Simulation summary

Calculations on the reaction [C2H3O2]* + Hf(MeCp)2Me(OMe) → Me* + [C2H3O2]Hf(MeCp)2(OMe)* (Hf(MeCp)2Me(OMe) = methoxo(methyl)bis(methylcyclopentadienyl)hafnium) at a full inhibitor layer of acetic acid (bound by AcOH + OH* → C2H3O2* + H2O; 6.7 per nm²), less one molecule per cell, on a-HfO2 with an OH site density of 6.7 sites/nm² (simulation cell cross-section 1.19 nm²) with r2SCAN+rVV10 (remark: one patch of a glass that a learned potential made) yield a reacting Hf-O distance at the transition state of 2.25 Å, a reacting C-Hf distance at the transition state (shorter of two) of 2.54 Å and a reacting C-Hf distance at the transition state (longer of two) of 2.75 Å.
With ωB97M-V//ωB97X-D3(BJ), we obtain for the gas-phase ion-pair formation e⁻ + Zn(OEt)2 → Zn(OEt)⁻ + OEt⁺ (rearranged) + e⁻ (remark: not checked against measurements) a thermochemical threshold energy at 0 K of 8.07 eV.
With DFT (PBEsol), we obtain for rutile-structured TiO2 with Ti-site co-substitution of 1 Mg and 1 W per 8-f.u. supercell (minimum-energy configuration among those examined, no residual stress, sp. gr. P1, rutile parent-cell axes (a ≤ b)) (remark: not checked against measurements; undoped rutile TiO2 comes out much too soft; includes local shifts around the defects) a mean polar displacement of Ti along a of 0.018 Å, a mean polar displacement of Ti along b of 0.011 Å and a mean polar displacement of Ti along c of 0.069 Å.
With DFT (r2SCAN), we obtain for an In atom (bonded to 5 O; to 4 O without the defect; 3.33 Å from the defect) at interstitial H (charge -1; as H on metal; nearest metals Zn at 1.7 Å, In at 1.9 Å, In at 3.0 Å, In at 3.3 Å and Ga at 3.4 Å) in amorphous In-Ga-Zn oxide (In:Ga:Zn = 3:1:1) (remark: such values missed their lab check, which had only other elements; a learned potential made the glass; usually not the lowest form at this charge) a quadrupole coupling C_Q of ¹¹⁵In of 260 MHz and a field-gradient asymmetry η of 0.35.
With r2SCAN ΔSCF on r2SCAN+rVV10 geometries, we obtain for a surface In atom (bonded to 5 O; 1.2 Å below the surface's top heavy atom; one of 3 alike) of fluorinated (111)-oriented bixbyite In2O3 surface with 3.4 μ-F per nm² (remark: its lab check passed, but had no case like this; its calibration, in a metal, may not carry over) a core-level In 3d5/2 binding energy (from the vacuum level, calibrated to one measured line) of 449.95 eV.
With hybrid DFT (HSE06), we obtain for substitutional As on the N site (As(N)) in β-Si3N4 [P63/m] (site N 6h, charge 0, relaxed off-site As) (remark: its small supercell probably lowers the symmetry) a distance from As to Si (the nearest Si among the neighbors of As and of its starting site) of 2.17 Å, a stretching force constant between As and Si (the nearest Si among the neighbors of As and of its starting site) of 17.2 eV/Å², a distance from As to Si (the 2nd to 3rd nearest Si among the neighbors of As and of its starting site) of 2.19 Å and a stretching force constant between As and Si (the 2nd to 3rd nearest Si among the neighbors of As and of its starting site) of 15.9 eV/Å².
Calculations on the reaction SiH2Cl* → SiH* + HCl(g) (elimination from an adsorbed fragment; the group's Cl leaves with one of its own H atoms) at the two atoms of one dimer (Si-SiH2Cl and Si-H) on hydrogen-passivated (2×1) reconstruction of the silicon (001) surface, outside the reaction site (periodic surface cell, 2.36 nm²) with RPBE//r2SCAN+rVV10 (remark: not checked against measurements) yield an activation barrier (from the start of the path) of 2.75 eV and a reverse barrier (from the adsorbed products) of 0.11 eV.
With PBE0-D3(BJ)//ωB97X-D3(BJ), we obtain for the electron-induced dipolar dissociation of gaseous HfFCl2 into F⁻ and HfCl2⁺ (remark: not checked against measurements) a thermochemical threshold energy at 0 K of 10.94 eV.